{"compound": "Cu2ZnSiTe4", "space_group": "Ama2", "method": "PET-MAD-S 1.6 (machine-learned potential)", "energy relative to the ordered I-42m structure [meV atom⁻¹]": 5.277}
{"compound": "MgCu2TiTe4", "space_group": "Pmm2", "method": "HSE06", "remark": "doubtful: it includes the strain energy of another functional's geometry", "energy relative to the ordered I-42m structure [meV atom⁻¹]": 36.02}
{"compound": "MgLi2SiS4", "space_group": "C2", "method": "RPA@r2SCAN", "remark": "doubtful: it includes the strain energy of another functional's geometry", "energy relative to the ordered I-42m structure [meV atom⁻¹]": -8.473}
{"compound": "AuCu2GaTe4", "space_group": "Pmm2", "method": "HSE06", "remark": "doubtful: it includes the strain energy of another functional's geometry", "energy relative to the ordered I-42m structure [meV atom⁻¹]": 0.948}
{"compound": "Cu2CdSnS4", "space_group": "P1", "method": "MACE-MPA-0 (machine-learned potential)", "energy relative to the ordered I-42m structure [meV atom⁻¹]": 73.22}
{"compound": "MgGa2GeN4", "space_group": "Amm2", "method": "r2SCAN", "energy relative to the ordered I-42m structure [meV atom⁻¹]": 112.9}
{"compound": "ordered CuGa0.5Al0.5S2", "space_group": "P1", "method": "PBEsol+D3(BJ)+U", "remark": "doubtful: it includes the strain energy of another functional's geometry", "energy relative to the ordered I-42m structure [meV atom⁻¹]": 42.78}
{"compound": "MgAg2GeSe4", "space_group": "Aem2", "method": "BEEF-vdW", "remark": "doubtful: it includes the strain energy of another functional's geometry", "energy relative to the ordered I-42m structure [meV atom⁻¹]": 58.18}
{"compound": "HfTi2Pt4Sb4", "space_group": "C2", "method": "PET-OMat-S (machine-learned potential)", "energy relative to the ordered I-42m structure [meV atom⁻¹]": -2.430}
{"compound": "ordered MgSn0.5Si0.5N2", "space_group": "Aem2", "method": "HSE06", "energy relative to the ordered I-42m structure [meV atom⁻¹]": 19.19}
{"compound": "BeHgGe2As4", "space_group": "Ama2", "method": "SOGGA11", "remark": "doubtful: it includes the strain energy of another functional's geometry", "energy relative to the ordered I-42m structure [meV atom⁻¹]": -0.129}
{"compound": "Cu2HgSnS4", "space_group": "C2", "method": "PBEsol", "energy relative to the ordered I-42m structure [meV atom⁻¹]": 2.498}
{"compound": "Cu2InGaTe4", "space_group": "Amm2", "method": "PBEsol+D3(BJ)", "remark": "doubtful: it includes the strain energy of another functional's geometry", "energy relative to the ordered I-42m structure [meV atom⁻¹]": 8.416}
{"compound": "Cd2GeSe4", "space_group": "Ama2", "method": "M06-SX", "remark": "doubtful: it includes the strain energy of another functional's geometry", "energy relative to the ordered I-42m structure [meV atom⁻¹]": 113.3}
{"compound": "Cu2CdSiTe4", "space_group": "Aem2", "method": "LDA", "remark": "doubtful: it includes the strain energy of another functional's geometry", "energy relative to the ordered I-42m structure [meV atom⁻¹]": 23.83}
{"compound": "Mg2CuScS4", "space_group": "Amm2", "method": "r2SCAN", "energy relative to the ordered I-42m structure [meV atom⁻¹]": 55.80}
{"compound": "AgCuIn2S4", "space_group": "P1", "method": "HSE06", "remark": "doubtful: it includes the strain energy of another functional's geometry", "energy relative to the ordered I-42m structure [meV atom⁻¹]": 37.82}
{"compound": "NaLi2AgI4", "space_group": "Aem2", "method": "HSE06", "energy relative to the ordered I-42m structure [meV atom⁻¹]": -1.052}
{"compound": "PbCd2HgSe4", "space_group": "C2", "method": "HSE06", "energy relative to the ordered I-42m structure [meV atom⁻¹]": 1.823}
{"compound": "YLu3Cu4C4", "space_group": "Cmmm", "method": "HISS", "remark": "doubtful: it includes the strain energy of another functional's geometry", "energy relative to the ordered I-42m structure [meV atom⁻¹]": 1.443}
{"compound": "AgZn2GaS4", "space_group": "Ama2", "method": "PBEsol+D3(BJ)", "remark": "doubtful: it includes the strain energy of another functional's geometry", "energy relative to the ordered I-42m structure [meV atom⁻¹]": 39.03}
{"compound": "ordered Mg0.25Hg0.5Zn0.25Se", "space_group": "Aem2", "method": "r2SCAN", "remark": "doubtful: it includes the strain energy of another functional's geometry", "energy relative to the ordered I-42m structure [meV atom⁻¹]": 1.288}
{"compound": "Li2HgBr4", "space_group": "I-4", "method": "PET-OMAD-S (machine-learned potential)", "energy relative to the ordered I-42m structure [meV atom⁻¹]": 0.126}
{"compound": "ordered Cs2Sr0.5Ca0.5MgBi2", "space_group": "C2", "method": "sX-LDA", "remark": "doubtful: it includes the strain energy of another functional's geometry", "energy relative to the ordered I-42m structure [meV atom⁻¹]": -8.738}
{"compound": "Cu2ZnGeS4", "space_group": "Ama2", "method": "HSE06", "energy relative to the ordered I-42m structure [meV atom⁻¹]": 2.939}
{"compound": "Rb2CdPbTe4", "space_group": "P4/nbm", "method": "MS-B86bl", "remark": "doubtful: it includes the strain energy of another functional's geometry", "energy relative to the ordered I-42m structure [meV atom⁻¹]": 4.812}
{"compound": "Ag2CuSnTe4", "space_group": "Aem2", "method": "LDA", "remark": "doubtful: it includes the strain energy of another functional's geometry", "energy relative to the ordered I-42m structure [meV atom⁻¹]": -4.429}
{"compound": "Cu2CaGeTe4", "space_group": "C2", "method": "PBE0-1/3", "remark": "doubtful: it includes the strain energy of another functional's geometry", "energy relative to the ordered I-42m structure [meV atom⁻¹]": 62.32}